Computed values

CsCl-type RuAl, pressurized to 5 GPa | DFT (r2SCAN) | e-ph coupling constant: 0.377 | 300 K electron mean free path: 9.320 nm